{"compound": "amorphous In-Ga-Zn oxide (In:Ga:Zn = 10:1:1)", "system": "105 O atoms, defect-free, quenched sample 6", "method": "DFT (r2SCAN)", "remark": "not checked against measurements; a learned potential made the glass", "mean initial-state ΔEB(O 1s) for the 8 sites with 2 In + 1 Ga coordination (zero at the mean of all O sites) [eV]": -0.05, "mean initial-state ΔEB(O 1s) for the 3 sites with 2 In + 2 Zn coordination (zero at the mean of all O sites) [eV]": -0.13, "mean O 1s core-level binding-energy shift in the initial-state approximation for the 22 sites bonded to 3 In, with respect to the mean of all O sites [eV]": -0.30, "mean initial-state ΔEB(O 1s) for the 10 sites with 3 In + 1 Ga coordination (zero at the mean of all O sites) [eV]": 0.22, "mean initial-state ΔEB(O 1s) for the 15 sites with 3 In + 1 Zn coordination (zero at the mean of all O sites) [eV]": 0.13, "mean O 1s core-level binding-energy shift in the initial-state approximation for the 40 sites bonded to 4 In, with respect to the mean of all O sites [eV]": 0.08}
{"compound": "amorphous indium gallium oxide with an atomic In:Ga ratio of 2:1", "system": "14 non-hydroxyl O atoms (those within 4 Å of the defect) at interstitial H (charge +1; as a hydroxyl; nearest metals In at 2.5 Å, Ga at 2.6 Å, In at 2.6 Å, Ga at 2.8 Å and In at 2.8 Å)", "method": "DFT (r2SCAN)", "remark": "not checked against measurements; a learned potential made the glass; without the cell's charged background, about 0.2 eV higher per unit of positive charge", "mean initial-state chemical shift in O 1s binding energy with respect to the same sites in the defect-free host [eV]": 0.12}
{"compound": "non-crystalline In–Ga–Zn oxide with [In]:[Ga]:[Zn] = 1:2:1", "system": "9 O atoms (those within 4 Å of the defect) at an O vacancy (charge +2; the missing O was bonded to 1 In, 1 Ga and 1 Zn; nearest metals In at 2.1 Å, Zn at 2.3 Å, Ga at 2.6 Å, Ga at 3.7 Å and Ga at 3.9 Å)", "method": "DFT (r2SCAN)", "remark": "not checked against measurements; a learned potential made the glass; without the cell's charged background, about 0.2 eV higher per unit of positive charge", "mean initial-state chemical shift in O 1s binding energy with respect to the same sites in the defect-free host [eV]": 0.28}
{"compound": "amorphous gallium zinc oxide with an atomic Ga:Zn ratio of 5:1", "system": "12 O atoms (those within 4 Å of the defect) at an O vacancy (charge 0; the missing O was bonded to 3 Ga; nearest metals Ga at 1.5 Å, Ga at 1.6 Å, Ga at 2.8 Å, Ga at 3.1 Å and Ga at 3.7 Å)", "method": "DFT (r2SCAN)", "remark": "not checked against measurements; a learned potential made the glass", "mean initial-state chemical shift in O 1s binding energy with respect to the same sites in the defect-free host [eV]": 0.07}
{"compound": "amorphous In-Ga oxide (In:Ga = 1:2)", "system": "13 O atoms (those within 4 Å of the defect) at an O vacancy holding one H (charge +1; as H on metal; the missing O was bonded to 3 Ga; nearest metals Ga at 1.9 Å, Ga at 2.3 Å, Ga at 2.7 Å, Ga at 2.9 Å and Ga at 2.9 Å)", "method": "DFT (r2SCAN)", "remark": "not checked against measurements; a learned potential made the glass; without the cell's charged background, about 0.2 eV higher per unit of positive charge", "mean initial-state chemical shift in O 1s binding energy with respect to the same sites in the defect-free host [eV]": 0.06}
{"compound": "amorphous gallium zinc oxide with an atomic Ga:Zn ratio of 1:1", "system": "90 O atoms, pristine structure from quench run 4", "method": "DFT (r2SCAN)", "remark": "not checked against measurements; a learned potential made the glass", "mean initial-state ΔEB(O 1s) for the 31 sites with 2 Ga + 1 Zn coordination (zero at the mean of all O sites) [eV]": -0.08, "mean initial-state ΔEB(O 1s) for the 17 sites with 2 Ga + 2 Zn coordination (zero at the mean of all O sites) [eV]": 0.35, "mean O 1s core-level binding-energy shift in the initial-state approximation for the 6 sites bonded to 3 Ga, with respect to the mean of all O sites [eV]": 0.30, "mean initial-state ΔEB(O 1s) for the 3 sites with 3 Ga + 1 Zn coordination (zero at the mean of all O sites) [eV]": 0.12, "mean initial-state ΔEB(O 1s) for the 17 sites with 1 Ga + 2 Zn coordination (zero at the mean of all O sites) [eV]": -0.36, "mean initial-state ΔEB(O 1s) for the 12 sites with 1 Ga + 3 Zn coordination (zero at the mean of all O sites) [eV]": 0.17}
{"compound": "non-crystalline In–Ga–Zn oxide with [In]:[Ga]:[Zn] = 1:4:1", "system": "12 O atoms (those within 4 Å of the defect) at an O vacancy (charge 0; the missing O was bonded to 1 In, 2 Ga and 1 Zn; nearest metals Ga at 1.5 Å, Zn at 1.7 Å, Ga at 2.3 Å, In at 2.3 Å and Ga at 3.5 Å)", "method": "DFT (r2SCAN)", "remark": "not checked against measurements; a learned potential made the glass", "mean initial-state chemical shift in O 1s binding energy with respect to the same sites in the defect-free host [eV]": 0.05}
{"compound": "amorphous indium zinc oxide with an atomic In:Zn ratio of 2:1", "system": "9 non-hydroxyl O atoms (those within 4 Å of the defect) at interstitial H (charge -1; as a hydroxyl; nearest metals Zn at 2.3 Å, Zn at 2.4 Å, Zn at 2.7 Å, In at 2.7 Å and In at 3.0 Å)", "method": "DFT (r2SCAN)", "remark": "not checked against measurements; a learned potential made the glass; it may ionize in a larger cell; metals trap two of the electrons, and in HSE06 such forms are almost never as stable as charge +1; without the cell's charged background, about 0.2 eV higher per unit of positive charge", "mean initial-state chemical shift in O 1s binding energy with respect to the same sites in the defect-free host [eV]": 0.15}
{"compound": "amorphous In-Ga-Zn oxide (In:Ga:Zn = 2:3:1)", "system": "16 O atoms (those within 4 Å of the defect) at an O vacancy holding one H (charge -1; as H on metal; the missing O was bonded to 1 In, 2 Ga and 1 Zn; nearest metals Ga at 1.6 Å, Ga at 1.8 Å, Zn at 2.5 Å, In at 2.8 Å and Ga at 3.3 Å)", "method": "DFT (r2SCAN)", "remark": "not checked against measurements; a learned potential made the glass; metals trap two of the electrons, and in HSE06 such forms are almost never as stable as charge +1; without the cell's charged background, about 0.2 eV higher per unit of positive charge", "mean initial-state chemical shift in O 1s binding energy with respect to the same sites in the defect-free host [eV]": -0.08}
{"compound": "amorphous In-Zn oxide (In:Zn = 1:2)", "system": "10 non-hydroxyl O atoms (those within 4 Å of the defect) at interstitial H (charge -1; as a hydroxyl; nearest metals Zn at 2.4 Å, In at 2.5 Å, Zn at 2.6 Å, In at 2.7 Å and Zn at 2.7 Å)", "method": "DFT (r2SCAN)", "remark": "not checked against measurements; a learned potential made the glass; it may ionize in a larger cell; metals trap two of the electrons, and in HSE06 such forms are almost never as stable as charge +1; without the cell's charged background, about 0.2 eV higher per unit of positive charge", "mean initial-state chemical shift in O 1s binding energy with respect to the same sites in the defect-free host [eV]": -0.04}
{"compound": "non-crystalline In–Ga–Zn oxide with [In]:[Ga]:[Zn] = 1:3:6", "system": "14 O atoms (those within 4 Å of the defect) at an O vacancy holding two H (charge 0; as two H on metals; the missing O was bonded to 2 Ga and 1 Zn; nearest metals Ga at 1.8 Å, Ga at 1.9 Å, Zn at 2.5 Å, Ga at 2.6 Å and Zn at 3.2 Å)", "method": "DFT (r2SCAN)", "remark": "not checked against measurements; a learned potential made the glass", "mean initial-state chemical shift in O 1s binding energy with respect to the same sites in the defect-free host [eV]": 0.08}
{"compound": "amorphous indium zinc oxide with an atomic In:Zn ratio of 5:1", "system": "11 non-hydroxyl O atoms (those within 4 Å of the defect) at interstitial H (charge -1; as a hydroxyl; nearest metals In at 2.6 Å, In at 3.0 Å, In at 3.0 Å, In at 3.3 Å and In at 3.3 Å)", "method": "DFT (r2SCAN)", "remark": "not checked against measurements; a learned potential made the glass; the structure isn't a minimum in HSE06; it may ionize in a larger cell; metals trap two of the electrons, and in HSE06 such forms are almost never as stable as charge +1; includes a lasting rearrangement of the glass; without the cell's charged background, about 0.2 eV higher per unit of positive charge", "mean initial-state chemical shift in O 1s binding energy with respect to the same sites in the defect-free host [eV]": 0.28}